Computed values

MACE-MPA-0 (machine-learned potential) gives a neutral titanium-on-zirconium antisite (Ti$_{\mathrm{Zr}}$) in rhombohedral TiZrCN in R3m, rhombohedral (28-atom cell, from the pure elements) an energy of formation of 0.04 eV.
PBEsol predicts that tetragonal Ti$_2$Pd$_2$GaSb in I$\bar{4}$2d, tetragonal (remark: doubtful) has an electron effective mass m* of 0.95 m_e.
r2SCAN predicts that the (110) face of triclinic Cs$_3$Te$_2$Se$_2$ in P$\bar{1}$, triclinic (8.8 Å film) (remark: doubtful: it includes the strain energy of another functional's geometry) has a surface energy per unit area of 0.05 J m⁻².
HISS gives tetragonal Zr$_2$PtGe$_2$ in P4/mbm, tetragonal a calculated energy gap of 0.00 eV.
r2SCAN gives the (010) surface of CaHOAt in C2/m (10.4 Å film) a calculated lowest direct band-gap energy E$_{dir}$ of 3.767 eV.
r2SCAN predicts that the (001) face of cubic PtBiSb in P2$_1$3, cubic (9.9 Å film) has an E$_{vac}$ − E$_F$ of 4.54 eV.
r2SCAN predicts that Cr4Fe in C2/m (remark: doubtful) has a ΔH$_f$ of 0.29 eV atom⁻¹.
HSE12s predicts that the (110) face of cubic manganese aluminum in Pm$\bar{3}$m, cubic (18.5 Å film) has a calculated energy gap of 0.00 eV.
BEEF-vdW gives wurtzite ZnO in P63mc a calculated largest eigenvalue gap in the neighborhood of the Fermi level of 0.884 eV and a calculated E$_{gap}$ (HOMO-LUMO) of 0.884 eV. When it is measured, the band gap is 3.2 eV (wurtzite).
WC gives a neutral chromium-on-ruthenium antisite (Cr$_{\mathrm{Ru}}$) in cubic Cr$_2$Ru in Fd$\bar{3}$m, cubic (24-atom cell, Cr-rich) (remark: doubtful: it includes the strain energy of another functional's geometry) an energy of formation of 0.95 eV.
r²SCAN+D3(BJ) predicts that the (010) face of orthorhombic BaMo$_2$F$_8$ in Immm, orthorhombic (12.5 Å film) (remark: not the ground state) has a total magnetic moment per atom of 0.55 μB/atom.
HISS predicts that the (10-11) surface of PtPd2Te6 in R-3 (11.3 Å film) has a density of states N(E) averaged over approximately E$_F$ ± 0.2 eV of 0.281 states/eV per atom.